First-principles data

compound; system; theory; remark; result
clean AlAs(001)-c(4×4)β; neutral P atom on As's site, 1.28 nm² cell; HSE06-D3(BJ)//r²SCAN+rVV10; r2SCAN+rVV10 missed its lab check; "segregation energy from the eighth atomic layer to the top atomic layer (negative if favourable) 0.49 eV; segregation energy from the eighth atomic layer to the second atomic layer (a fourfold site next to two anions) (negative if favourable) 0.13 eV; segregation energy from the eighth atomic layer to the second atomic layer (a threefold site next to one anion) (negative if favourable) 0.25 eV; E_seg, L8 → L4 (negative if favorable) -0.10 eV; segregation energy from layer 8 to layer 6, negative if favorable 0.01 eV"
H-covered Ge(111); neutral Al atom on Ge's site, 1.25 nm² cell; r²SCAN+rVV10; this method missed its lab check; "segregation energy from the eighth atomic layer to the top atomic layer (negative if favourable) 0.12 eV; layer-8-to-layer-2 segregation energy, negative if favored 0.07 eV; energy of segregation from the 8th to the 3rd atomic layer (negative when favoured) 0.02 eV; E_seg, L8 → L4 (negative if favorable) 0.03 eV; segregation energy from layer 8 to the surface layer, with the site's H released as ½ H2 gas (negative if favorable) 0.39 eV"
H-covered diamond(111); neutral P atom on C's site, in-plane supercell area of 0.88 nm²; r²SCAN+rVV10; "this method missed its lab check; a carrier lies partly on the slab's underside; a state is metallic, and so sensitive to the k-mesh"; "segregation energy from the eighth atomic layer to the top atomic layer (negative if favourable) -1.86 eV; segregation energy from the eighth atomic layer to the second atomic layer (negative if favourable) -0.99 eV; segregation energy from the eighth atomic layer to the third atomic layer (negative if favourable) -0.30 eV; segregation energy from the eighth atomic layer to the fourth atomic layer (negative if favourable) -0.11 eV; segregation energy from the eighth atomic layer to the top atomic layer, with that site's H gone to the gas as ½ H2 (negative if favourable) -3.75 eV"
H-passivated Ge(111); neutral In atom on Ge's site, A = 1.25 nm² per surface cell; r²SCAN+rVV10; this method missed its lab check; "segregation energy from the eighth atomic layer to the top atomic layer (negative if favourable) 0.10 eV; layer-8-to-layer-2 segregation energy, negative if favored -0.02 eV; energy of segregation from the 8th to the 3rd atomic layer (negative when favoured) -0.07 eV; E_seg, L8 → L4 (negative if favorable) 0.01 eV; segregation energy from layer 8 to the surface layer, with the site's H released as ½ H2 gas (negative if favorable) 0.11 eV"